Within PET-MAD-S 1.6 (machine-learned potential), AgGaSeTe (P3m1) is found to have an incompressibility of 45 GPa.
InGaAlP3 (C222) was studied in MACE-MPA-0+D3(BJ) (machine-learned potential), where its incompressibility equals 87 GPa.
FeCoMnNi (Pmmm) was studied in PET-OMat-S (machine-learned potential), where its incompressibility equals 115 GPa.
Within PBE+D3(BJ), trigonal ReSSe (P-3m1, #164) is found to have an incompressibility of 54 GPa.
Within MACE-MPA-0 (machine-learned potential), monoclinic Ti₂ZrHfSe₈ (Pm, #6) is found to have an incompressibility of 57 GPa.
Within rigid-ion Morse (force field), orthorhombic Ti₂SnBa₃O₉ (Cmmm, #65) is found to have an incompressibility of 160 GPa.
Within GGA-PBEsol, ilmenite NaSbO₃ is found to have an incompressibility of 78 GPa.
Within TPSS, Au (Fm-3m) is found to have an incompressibility of 177 GPa. Measurements on Au (Fm-3m) find a bulk modulus of 166 GPa (approximate).
Within MACE-MPA-0 (machine-learned potential), MnZn3 (Pm-3m) (remark: not the ground state) is found to have an incompressibility of 90 GPa.
Within GFN1-xTB (tight binding), rhombohedral MgPb₆Se₇ (R-3m, #166) is found to have an incompressibility of 87 GPa.
Within rigid-ion Morse (force field), Ti2Sn3O10 (Cmmm) is found to have an incompressibility of 219 GPa.
cubic Os₂Th (Fd-3m, #227) was studied in PET-OMat-S (machine-learned potential), where its incompressibility equals 204 GPa.
Within PET-OMat-S (machine-learned potential), orthorhombic Al₃Mg (Cmmm, #65) is found to have an incompressibility of 58 GPa.
monoclinic Co₃MgO₄ (Pm, #6) was studied in PET-OMat-S (machine-learned potential), where its incompressibility equals 129 GPa.
Within SCAN, rock-salt KI is found to have an incompressibility of 13 GPa. When it is measured, the bulk modulus is 12.2 GPa (NaCl structure, 298 K, from single-crystal elastic constants).
Within PET-MAD-S 1.6 (machine-learned potential), hexagonal AlTi₃Si₂ (P6₃/mmc, #194) is found to have an incompressibility of 110 GPa.
trigonal SnSi₄C₅ (P3m1, #156) was studied in PET-OMat-S (machine-learned potential), where its incompressibility equals 178 GPa.
Within PET-OMat-S (machine-learned potential), Ga4AlP5 (I-4) is found to have an incompressibility of 76 GPa.
rhombohedral TiAl₂MnO₆ (R3, #146) was studied in PET-OMat-S (machine-learned potential), where its incompressibility equals 184 GPa.
rhombohedral Al₂YScO₆ (R3, #146) was studied in MACE-MPA-0 (machine-learned potential), where its incompressibility equals 160 GPa.
Within PET-OMat-S (machine-learned potential), rhombohedral Ga₂CS (R3m, #160) is found to have an incompressibility of 81 GPa.
Within GGA-PBEsol, rock-salt SnTe (Fm-3m, #225) is found to have an incompressibility of 48 GPa. As measured, SnTe (Fm-3m) has a bulk modulus of 42 GPa (NaCl type, mean cation polyhedral modulus, equals crystal's by symmetry).
rhombohedral Sn₂Pb₃S₂Se₃ (R-3m, #166) was studied in PET-MAD-S 1.6 (machine-learned potential), where its incompressibility equals 51 GPa.
Within LDA, tetragonal TaRbCs₂O₈ (I-42m, #121) is found to have an incompressibility of 40 GPa.